r2SCAN predicts that TiPd3In2 (P4/mmm) has a 3d orbital population per Ti atom (occupied states) of 2.7, a normalized first moment of the occupied Ti 3d projected density of states about EF of -2.41 eV, a 4d orbital population per Pd atom (occupied states) of 9.3, a normalized first moment of the occupied Pd 4d projected density of states about EF of -3.60 eV, a 5s orbital population per In atom (occupied states) of 1.0 and a normalized first moment of the occupied In 5s projected density of states about EF of -6.52 eV. r2SCAN gives La2Pd3AuSn4 (P-4m2) a 5d orbital population per La atom (occupied states) of 2.1, a normalized first moment of the occupied La 5d projected density of states about EF of -2.15 eV, a 4f orbital population per La atom (occupied states) of 0.2, a normalized first moment of the occupied La 4f projected density of states about EF of -1.63 eV, a 4d orbital population per Pd atom (occupied states) of 9.3 and a normalized first moment of the occupied Pd 4d projected density of states about EF of -3.36 eV.